First-principles data

We ran PBEsol on r2SCAN+rVV10 geometries on Li in place of Zn at the 180° domain wall on (21-30) in wurtzite ZnO (an IDB* with a kink every 2½ cells, whose step moves those kinks, charge -1, one defect per 89 Å² of wall) (remark: not checked against measurements; uncorrected for its images' field, which can attract the wall) and found that its binding energy to the wall (positive if they attract) is 0.051 eV and its size of its energy difference between the two domains is 0.000 eV.